Computed values

Crystal; Symmetry; System; Method; Remark; Electron effective mass m* [mₑ]
orthorhombic CdP2; -; -; PBE+D3(BJ); -; 0.54
trigonal Hf2ZrS4Se2; P3m1, no. 156; (0001) biaxial strain, ε = -1%; PBE+D3(BJ); doubtful: the gap is so narrow that the bands may be inverted; 0.46